Simulation summary

| Compound | System | Method | Remark | Shortest bond length O-La [Å] | Longest bond length O-La [Å] | Bond length O-Si (to the adsorbate) [Å] |
|---|---|---|---|---|---|---|
| bare (0001)-oriented slab of hexagonal La2O3 | surface O atom (bonded to 3 La, and to Si of the adsorbate; 0.7 Å above the adsorbate-free surface's top heavy atom; one of 2 alike) beside reacted Si2Cl6 (split into Cl4Si2 (on La and O) and 2 × Cl (on La)), coverage 0.83 per nm² | r2SCAN+rVV10 | other products may be lower | 2.55 | 2.73 | 1.62 |